Calculated properties

Task: estimate the HSE06 result for TiV5Sb2 (P-4m2, #115).
Answer: lowest optical phonon frequency at Γ (imaginary shown as negative) 96.27 cm^-1

Task: estimate the PBEsol result for SrGaAlS4 (P4/nbm).
Answer: lowest optical phonon frequency at Γ (imaginary shown as negative) 58.11 cm^-1, direction-averaged optical dielectric constant 5.210, lattice thermal conductivity at 300 K, averaged over x, y and z 3.743 W/m-K, lattice thermal conductivity κ⊥ (normal to c) at 300 K 2.393 W/m-K, lattice thermal conductivity κL along c at 300 K 6.441 W/m-K and mean phonon thermal conductivity κph at 300 K, excluding phonon-isotope scattering 3.766 W/m-K

Task: estimate the r²SCAN+D3(BJ) result for HfZrTiS6 (Cm) (+2.4% uniaxial strain along [010]).
Answer: unit-cell edge length a 13.06 angstrom, b-axis length 3.663 angstrom, c-axis lattice parameter 8.498 angstrom, crystallographic density Dx 4.323 g/cc, ⟨dNN⟩ 2.481 angstrom and minimum first-shell distance around Zr 2.524 angstrom

Q: What does SG4 give for MgWPd6 (P4/mmm, #123)?
A: The N(E) within ~0.2 eV of EF is 0.354 states/eV per atom.

Task: estimate the PBEsol result for NaLaO2 (R3m, #160).
Answer: hole eff. mass (directional harmonic avg.) 1.420 m0

Q: What does HSE06 give for AgZrRuRh (F-43m) (remark: without LO-TO splitting)?
A: The maximum zone-center phonon frequency (no LO-TO splitting) is 177 cm^-1.

Q: What does HSE06 give for Ba2TiPdO6 (Fm-3m, #225) (on the lattice of Ba2ZrPdO6)?
A: The calculated smallest valence-to-conduction band gap at the same k-point is 1.716 eV.

Q: What does rVV10 give for Pt3TeSOSe3 (Cm, #8)?
A: The polycrystalline shear wave velocity is 1.778 km s⁻¹ and the Debye temperature from elastic wave velocities is 213.4 K.

Q: What does r2SCAN give for Ga3SbS3 (Cm, #8)?
A: The lowest optical phonon frequency at Γ (imaginary shown as negative) is 48.35 cm^-1.

Q: What does PBEsol give for Y3C2 (P-3m1)?
A: The electrical resistivity at 300 K is 47 micro-ohm cm.

Task: estimate the vdW-DF-C09 result for LiVO2 (R-3m, #166).
Answer: cell volume per atom 8 Å3/atom

Q: What does GLLB-SC give for SbS2 (P21, #4) (on the lattice of AsS2)?
A: The calculated band gap is 1.7 eV.